At the GGA-PBEsol level, MgB2Se4 (space group #87) shows an elastic-constant Debye temperature TD of 276.1 K.

According to PET-OMat-S (machine-learned potential), CoRhAs2 (space group #31) has an elastic-constant Debye temperature TD of 356.1 K.

At the GGA-PBEsol level, RuGe2 (space group I4/mcm) shows an elastic-constant Debye temperature TD of 406.1 K.

At the HSE level, Zn3CdHg2S6 (space group #1) shows an elastic-constant Debye temperature TD of 251.2 K.

At the r²SCAN level, ZrGe2O6 (space group #162) shows an elastic-constant Debye temperature TD of 702.7 K.

At the GGA-PBEsol level, ScRhPb (space group Pnma) shows an elastic-constant Debye temperature TD of 193.4 K.

At the GGA-PBEsol level, Y2TaP3O (space group Immm) shows an elastic-constant Debye temperature TD of 360.9 K.

According to GGA-PBEsol, Mg2HgZnS4 (space group #121) has an elastic-constant Debye temperature TD of 265.4 K.

At the r²SCAN level, SrPbCuO2F2 (space group #63) shows an elastic-constant Debye temperature TD of 335.2 K.

At the GGA-PBEsol level, MoAs (space group Cmcm) shows an elastic-constant Debye temperature TD of 422.6 K.

According to GGA-PBEsol, Li5PSe (space group #123) has an elastic-constant Debye temperature TD of 520.3 K.

At the SevenNet-l3i5 (machine-learned potential) level, Al2B4SbAs5 (space group #8) shows an elastic-constant Debye temperature TD of 373.1 K.